crystal, symmetry, system, theory, result
Hf6InN, R-3, (0001) surface, r²SCAN, work function 4.34 eV
orthorhombic Se2Si(100), "Ibam, #72", -, r²SCAN+rVV10, surface energy 0.13 J/m²